Simulation summary

## Ru(0001), with a quarter layer of O in hcp hollows (2×2), tetrakis(dimethylamido)hafnium adsorbed on a full inhibitor layer of aniline (bound by aniline → C6H6N* + ½ H2; 4.0 per nm²), 1.76 nm² cell
transition-state theory on optB88-vdW//r2SCAN+rVV10 results
remark: not checked against measurements; with estimated vibrations
log10 of the rate constant for non-dissociative desorption in s⁻¹ at 150 °C: 9.9
log10 of the rate constant for non-dissociative desorption in s⁻¹ at 250 °C: 11.7
log10 of the rate constant for non-dissociative desorption in s⁻¹ at 350 °C: 12.9

## amorphous SiO2 with 4.1 OH per nm², triisobutylaluminium adsorbed on a full inhibitor layer of (dimethylamino)trimethylsilane (bound by SiMe3(NMe2) + H* → SiC3H9* + C2H7N; 2.8 per nm²), 1.45 nm² cell
transition-state theory on rev-vdW-DF2//r2SCAN+rVV10 results
remark: not checked against measurements; one patch of a glass that a learned potential made; the slab has a lower form; with estimated vibrations
log10 of the rate constant for non-dissociative desorption in s⁻¹ at 150 °C: 12.9

## clean (110) surface of tungsten, HfCl4 adsorbed on a full inhibitor layer of octylphosphonic acid (bound by OctPO3H2 → PC8H18O3* + ½ H2; 5.4 per nm²), less one molecule per cell,, lateral cell area: 1.48 nm²
transition-state theory on optB88-vdW//r2SCAN+rVV10 results
remark: not checked against measurements; the reference layer relaxed to a lower form; with estimated vibrations
log10 of the rate constant for non-dissociative desorption in s⁻¹ at 150 °C: 11.8
log10 of the rate constant for non-dissociative desorption in s⁻¹ at 250 °C: 12.7

## amorphous HfO2 with 6.7 OH per nm², carrying the product of O-H* + Ru(dmpd)2 → O-Ru(dmpd)* + Hdmpd, H2 adsorbed, 1.19 nm² cell
transition-state theory on rev-vdW-DF2//r2SCAN+rVV10 results
remark: not checked against measurements; one patch of a glass that a learned potential made; the precursor's own reaction is doubtful
log10 of the rate constant for non-dissociative desorption in s⁻¹ at 150 °C: 12.7